Calculated properties

| compound | space group | functional | DOS(EF) [per eV per atom] |
|---|---|---|---|
| La4PtAl12 | No. 229 | r²SCAN | 0.22 |
| famatinite-type Cu3SbSe4 | - | r²SCAN | 0.24 |
| EuSc2Te4 | No. 10 | r2SCAN+rVV10 | 0.17 |
| Ca2Pd2Au | No. 15 | r²SCAN | 0.26 |
| Ag3HfCl8 | C222 | r2SCAN+rVV10 | 0.37 |
| TiV2Ir | No. 216 | r²SCAN | 0.55 |
| La2Pt4CuGe3 | P-4m2 | r²SCAN | 0.41 |
| AcRh2Al5 | No. 71 | r²SCAN | 0.40 |